Simulation summary

PBE0-D3(BJ)/SMD//B3LYP-D4 gives the aqueous cleavage of the Si-Si bond of SiF-Si at a corner of a ten-atom silicon cage capped with H, as on a (111) face (a cluster model of silicon), by HF2⁻ with NH4⁺ (microsolvated by 3 additional H2O, c(preassociated etchant) = 1 mol/L, associative path) (remark: this method missed its lab check; the change with temperature is unreliable) a log₁₀(k_TST/s⁻¹) per bond (80 °C, [preassociated etchant] = 1 M) of -2.5.